Calculated properties

A neutral Ge-on-Sn antisite (next to 3 Ge and 1 Sn) in SnGe2 (space group P-6m2) (36-atom cell) was studied in GGA-PBEsol, where its computed electronic gap between occupied and empty levels equals 0.000 eV. InGa5Al2As8 (indium gallium aluminum arsenide) (space group #6) was studied in GGA-PBEsol, where its average distance d_avg from Ga to the 4 nearest atoms equals 2.465 Å and its average distance d_avg from In to the 4 nearest atoms equals 2.584 Å. Within PET-OMat-S (machine-learned potential), the Co-Au-Cu-Sn compound CoAuCu2Sn4 (space group #156) is found to have a stiffness matrix element C44 of 39.80 GPa. Pb2TeSe (space group #123) was studied in GGA-PBEsol (remark: doubtful: it includes the strain energy of another functional's geometry), where its energy relative to the composition-weighted average of PbSe and PbTe in their Fm-3m forms equals 37.61 meV/atom.